Calculated properties

At the PBEsol on HSE06 geometries level, titanium replacing zirconium complexed with hafnium replacing zirconium (TiZr–HfZr) in monoclinic zirconia (P2_1/c, no. 14) (charge -1, spin 1/2, about C1 symmetry, nucleus: Zr with 7 O at 2.06 to 2.29 Å, 3.43 Å from the atom with the most spin) (remark: hardly checked against measurements for such a metal; the isotropic part lacks core polarization) shows a ⁹¹Zr anisotropic hyperfine coupling constant b (A∥ = a + 2b) of -0.36 MHz.